First-principles data

Compound & Space group & System & Method & Remark & Square-wire resistivity at 295 K (5 nm wide) [μΩ cm] & Square-wire resistivity at 295 K (10 nm wide) [μΩ cm] & Square-wire resistivity at 295 K (20 nm wide) [μΩ cm] \\
\hline
Ga & Cmcm & (100) top surface, current in that plane and perpendicular to [001], single crystal with fully diffuse surfaces & r2SCAN + a Boltzmann size-effect model & not checked against measurements; the lattice has imaginary phonons at 295 K in one or more functionals & 29.3 & 19.3 & 14.4 \\